Calculated properties

Calculations on an As atom occupying a Se lattice site (site 2 of 5) in trigonal ordered CdS₀.₃₇₅Se₀.₆₂₅ (P3m1) (1 of 15 replaced) with r²SCAN+rVV10 (remark: doubtful: the moment doesn't fit the electron count, so bands are partly filled on this k-mesh) yield a calculated maximum gap around the Fermi energy of 0.744 eV and a calculated energy separation between the highest filled and lowest empty states of 0.000 eV.
Calculations on orthorhombic Al₂NP (Pmc2₁) with DFT-PBEsol yield a lowest optical-branch frequency at the BZ center (negative for an imaginary mode) of 129.9 1/cm.
With hybrid DFT (HSE06), we obtain for the (110) surface of CoPd3 (P4/mmm) (5.7 Å film) a density of states within about 0.2 eV of the Fermi energy of 0.248 states/eV per atom, a spin polarization around the Fermi energy of -24.26 % and a maximum site-projected spin moment of 2.544 μ_B.
Calculations on orthorhombic AgAuCuGa₂ (Fmm2) with PET-OMat-S (machine-learned potential) yield a volume of 16 Å³/atom.
Calculations on a (110) slab of tetragonal Pt₈Sb (I4/mmm) (11.9 Å thick film) with DFT (r2SCAN) yield a density of states within about 0.2 eV of the Fermi energy of 1.067 states/eV per atom.
Calculations on a neutral missing Nb atom (next to 6 N) in hexagonal Nb₂CN (P6̄m2) (32-atom cell, μi = μi(pure element)) with SOGGA (remark: doubtful: it includes the strain energy of another functional's geometry) yield a formation enthalpy of 3.8 eV.
Calculations on tetragonal Al₄PAsSb₂ (I4̄) with hybrid DFT (HSE06) yield a calculated maximum gap around the Fermi energy of 1.767 eV and a calculated energy separation between the highest filled and lowest empty states of 1.767 eV.
With DFT-PBEsol, we obtain for a neutral F interstitial in Cs2Ga3 (Fmmm) (30-atom cell, Cs-rich) a formation enthalpy of -4.0 eV.
Calculations on a neutral missing Ga atom in monoclinic AgGa₂Al₅ (C2/m) (32-atom cell, μi = μi(pure element)) with DFT-PBEsol yield a formation enthalpy of 0.7 eV.
With DFT (r2SCAN), we obtain for a Ta atom occupying a Zr lattice site (site 1 of 2) in rhombohedral Zr₄SnS₈ (R3̄m) (1 of 8 replaced) a ΔE_sub of 2.4 eV.
With DFT (r2SCAN), we obtain for a neutral missing F atom (site 2 of 3) in monoclinic AgRhF₅ (C2/c) (28-atom cell, μi = μi(pure element)) a formation enthalpy of 2.8 eV.
Calculations on orthorhombic Ti₆Nb₃Fe₂Co (Cmmm) with DFT (r2SCAN) yield a density of states within about 0.4 eV of the Fermi energy of 0.810 states/eV per atom, a spin polarization around the Fermi energy of 4.29 % and a maximum site-projected spin moment of 1.336 μ_B.
Calculations on the (10-10) surface of Sc6IrSb2 (P-62m) (6.6 Å film) with rMS-RPBEl (remark: doubtful: it includes the strain energy of another functional's geometry) yield an E_surf of 1.0 J/m^2.
With hybrid DFT (HSE06), we obtain for a Sc atom occupying a Cu lattice site in chalcopyrite CuAlSe₂ (I4̄2d) (1 of 8 replaced) (remark: doubtful: it includes the strain energy of another functional's geometry) a ΔE_sub of 0.8 eV.
Calculations on a (100) slab of tetragonal SrCuNiP₂ (I4̄m2) (8.0 Å thick film) with DFT (r2SCAN) yield an E_surf of 1.1 J/m^2.
Calculations on a Si atom occupying a C lattice site (site 2 of 2) in monoclinic Hf₅Ga₂C₃ (C2/m) (1 of 9 replaced) with PET-OMat-S (machine-learned potential) yield a ΔE_sub of 2.8 eV.
Calculations on a (100) slab of tetragonal UPS (P4/nmm) (9.3 Å thick film) with PBEsol+SOC (remark: doubtful) yield a density of states within about 0.2 eV of the Fermi energy of 1.626 states/eV per atom, a maximum site-projected spin moment of 1.771 μ_B and a largest orbital moment magnitude on any atom of 1.950 μ_B.
With DFT (r2SCAN), we obtain for SrCoO2Br (Cmcm) a density of states within about 0.4 eV of the Fermi energy of 0.100 states/eV per atom, a spin polarization around the Fermi energy of -99.98 % and a maximum site-projected spin moment of 1.717 μ_B.
Calculations on a Ga atom occupying a Pt lattice site in orthorhombic SrPtZn (Pnma) (1 of 8 replaced) with DFT (r2SCAN) yield a density of states within about 0.4 eV of the Fermi energy of 0.422 states/eV per atom.
Calculations on a Ti atom occupying a Sn lattice site in tetragonal RuSn₂ (I4/mcm) (1 of 16 replaced) with optB88-vdW (remark: doubtful: it includes the strain energy of another functional's geometry) yield a ΔE_sub of -0.8 eV.
With TM, we obtain for the (010) surface of TlFeBr3 (Pnma) (7.6 Å film) (remark: doubtful: it includes the strain energy of another functional's geometry) an E_surf of 0.2 J/m^2.
Calculations on a neutral W vacancy in B2 WMo (Pm-3m) (32-atom cell, W-rich) with DFT (r2SCAN) yield a formation enthalpy of 3.4 eV.
Calculations on a neutral Au antisite on the Pt site (next to 1 Au and 11 Pt) in tetragonal Pt₈Au (I4/mmm) (27 atoms per supercell) with DFT (r2SCAN) yield a mean radial displacement of the defect's first coordination shell (positive outward) of 0.010 Å and a maximum host-atom displacement Δr_max of 0.016 Å.
With PET-OMat-S (machine-learned potential), we obtain for Ga13C2 (R-3m) a formation energy of 0.2 eV/atom.
Calculations on a (001) surface slab of Y₂PtSi (thickness ≈ 7 Å, indices referred to the ordered cell) with TM yield a WF of 2.6 eV.
With DFT (r2SCAN), we obtain for a neutral missing In atom (site 4 of 4) in orthorhombic In₇NP₆ (Imm2) (28 atoms per supercell) a mean radial displacement of the defect's first coordination shell (positive outward) of -0.129 Å and a maximum host-atom displacement Δr_max of 0.678 Å.
Calculations on a (112̄0) slab of trigonal MgBeSe₂ (P3m1) (9.7 Å thick film) with DFT-PBEsol yield an E_surf of 0.3 J/m^2.
With DFT-PBEsol, we obtain for Ni2AgTe3 (P-3m1) a density of states within about 0.4 eV of the Fermi energy of 0.400 states/eV per atom.
With DFT-PBEsol, we obtain for a Fe atom occupying a Pt lattice site (next to 2 In and 10 Pt) in hexagonal Pt₅In (P6̄2m) (1 of 30 replaced) a density of states within about 0.4 eV of the Fermi energy of 0.949 states/eV per atom, a spin polarization around the Fermi energy of -6.45 %, a total magnetic moment per cell of 4.507 μ_B and a maximum site-projected spin moment of 3.249 μ_B.
Calculations on hexagonal Hf₄AuGeN₂ (P6̄m2) with DFT-PBEsol yield a density of states within about 0.4 eV of the Fermi energy of 0.397 states/eV per atom.
Calculations on orthorhombic Sr₂NiRu₃Ge₄ (C222) with DFT (r2SCAN) yield an avg. distance from Ni to its 4 NNs of 2.415 Å.
Calculations on a Hf atom occupying a vanadium lattice site (site 1 of 2) in InVO₄-I (1 of 4 replaced) with MS1 yield a total magnetic moment per cell of 0.998 μ_B and a maximum site-projected spin moment of 0.435 μ_B.